Computed values

| crystal | case | theory | remark | result |
|---|---|---|---|---|
| 2 QL α-In2Se3 film (AbBcA BaCcB from bottom to top, four-coordinate sides on the outside) | under 0.5 GPa of vertical compressive stress, atomic planes lettered upward, capitals mark anions | rev-vdW-DF2 | not checked against measurements; a layer's own planes slip at some shifts, so it may keep its form only by symmetry | VBM relative to the vacuum level above -5.199 eV; CBM vs. vacuum (top surface) -4.752 eV |
| monolayer Ga2S3 in the α-In2Se3 structure | subjected to +1% biaxial strain, after structural optimization of a polar input geometry, tetracoordinate metal beneath hexacoordinate metal | HSE06 on r2SCAN+rVV10 geometries | not checked against measurements | top of the valence band at 0.32 of the distance from Γ to M referred to the vacuum level above -7.567 eV; CBM energy at the Γ point referenced to the top-surface vacuum level -4.888 eV |